gas-phase reaction CrO2Cl2 + NH3 → CrO2Cl(NH2) + HCl | r2SCAN-D4//PBE0-D3(BJ) (remark: not checked against measurements) | ΔH_rxn at 298 K: 24.7 kJ/mol
single gas-phase pair of neutral He and Tl atoms, lowest-lying state found, classical elastic scattering, repulsive part of the interaction, vs. relative kinetic energy | scalar-relativistic Hartree-Fock (remark: not checked against measurements) | σMT(E = 100 eV): 1.94 Å² | σMT(E = 300 eV): 0.985 Å² | σMT(E = 1000 eV): 0.422 Å² | σMT(E = 3000 eV): 0.168 Å²
baddeleyite-type HfO2, Au_i, net charge +1 e | r²SCAN (remark: such values missed their lab check, which had only other elements; the frozen core may make Hf's shifts 10 to 20% too large) | Hf 4f binding energy shift from the defect-free crystal in the initial-state approximation, for one atom 2.7 Å from the defect centre (lower value of 2 site types at this distance): 0.25 eV | Hf 4f BE shift vs. defect-free bulk in the initial-state approximation (single atom 2.7 Å from the defect centre, higher-valued of 2 environments at this distance): 0.40 eV | initial-state contribution to the Hf 4f XPS binding-energy shift from the pristine crystal, averaged over 2 atoms 2.8 Å from the defect centre: 0.32 eV | ΔEB(Hf 4f) w.r.t. perfect bulk (initial-state approx., 1 atom, 3.0 Å from defect center): 0.27 eV | ΔEB(Hf 4f) w.r.t. perfect bulk (initial-state approx., 1 atom, 3.1 Å from defect center): 0.38 eV
wurtzite GaN with Be on 12.5% of the cation sites and Sn on 12.5% of the cation sites, stress-free, one quasi-random Ga36Be6Sn6N48 cell | LDA (remark: the same calculation in HSE06 missed its lab check) | calculated band gap Eg (counting any defect levels): 1.25 eV
three-step thermal ALD of Mo3Si with Mo(C6H6)2, SiH4 and H2 pulses, in that order, on Si-terminated Mo3Si(110), doses: 10 Pa for 2 s then 100 Pa for 10 s then 100 Pa for 10 s, with 5 s purges | a mean-field microkinetic model on rev-vdW-DF2 (worse than guessing on published processes) (remark: this model missed its lab check; the model has no sink for the precursor's carbon, so any that stays limits growth; no growth of Mo3Si, with solid SiC favoured; that may be false, as this functional puts deposition too far uphill; the lack of growth may be false, as a ligand can't leave in the model) | net per-cycle Mo growth at 100 °C: 0.00 atoms/nm² | net per-cycle Si growth at 100 °C: 0.00 atoms/nm² | net per-cycle Mo growth at 200 °C: 0.017 atoms/nm² | net per-cycle Si growth at 200 °C: 0.035 atoms/nm²
an extra In atom in amorphous sp²-bonded BN, Fermi level at mid-gap | PBEsol on r2SCAN geometries (remark: not checked against measurements; the glass is a bond-switching model) | energetically favoured charge state: 1 e
a-In-Ga-O (cation ratio In:Ga = 1:2), O atom (bonded to 3 Ga; 3.70 Å from the defect) at an O vacancy holding two H (charge +2; as one H on metal and a hydroxyl; the missing O was bonded to 4 Ga; nearest metals Ga at 1.8 Å, Ga at 2.0 Å, Ga at 2.2 Å, Ga at 2.2 Å and Ga at 3.3 Å) | r²SCAN (remark: not checked against measurements; a learned potential made the glass; without the cell's charged background, about 0.2 eV higher per unit of positive charge; with the core hole its sign may differ) | O 1s BE shift (initial state only) vs. mean O BE of the defect-free film: 0.11 eV | defect-induced initial-state shift in the O 1s binding energy of the same atom: 0.30 eV
the reaction NH3* → NH2* + H* on Ru(0001) precovered with 1.9 acac per nm², 1.59 nm² cell, acac: acetylacetonate | RPBE//rev-vdW-DF2 (remark: not checked against measurements) | reaction energy with each species adsorbed separately: 0.55 eV
a-In-Zn-O (cation ratio In:Zn = 1:2), O atom (bonded to 2 In and 2 Zn; 3.39 Å from the defect) at an O vacancy holding one H (charge +1; as H on metal; the missing O was bonded to 2 In and 2 Zn; nearest metals Zn at 2.0 Å, Zn at 2.1 Å, In at 2.1 Å, In at 2.4 Å and Zn at 3.4 Å) | r²SCAN (remark: not checked against measurements; a learned potential made the glass; without the cell's charged background, about 0.2 eV higher per unit of positive charge; with the core hole its sign may differ) | O 1s BE shift (initial state only) vs. mean O BE of the defect-free film: 0.21 eV | defect-induced initial-state shift in the O 1s binding energy of the same atom: 0.09 eV
4H-SiC, B_C, at the k site of C, total magnetic moment 2 μ_B for q = +1 and 1 μ_B for q = 0 | r²SCAN (remark: one charge would lose its carrier to a band; such values missed their lab check) | relaxation energy in charge state +1, from the equilibrium geometry of charge state 0: 0.16 eV | Huang–Rhys factor in charge state +1, starting from the geometry of charge state 0: 2.2 | ħΩ (charge +1, +1/0 configuration coordinate): 50 meV | relaxation energy in charge state 0, from the equilibrium geometry of charge state +1: 0.23 eV | Huang–Rhys factor in charge state 0, starting from the geometry of charge state +1: 3.0 | ħΩ (charge 0, +1/0 configuration coordinate): 63 meV
β-Si3N4 in P63/m, C on N's site next to C on Si's site, charge +1, on the N site with 3 Si at 1.73 Å | r²SCAN | N Bader charge (one atom, 1.9 Å from the defect center): -1.85 e | N Bader charge (one atom, 2.0 Å from the defect center): -1.85 e | N Bader charge (one atom, 2.1 Å from the defect center): -1.80 e | N Bader charge (one atom, 2.2 Å from the defect center): -1.90 e | Si Bader charge (one atom, 2.4 Å from the defect center): 3.00 e | Si Bader charge (one atom, 2.5 Å from the defect center): 3.01 e
Ni monomer on bare TiN(100) | r2SCAN+rVV10 (remark: this method missed its lab check on barriers) | lowest hopping diffusion barrier: 0.468 eV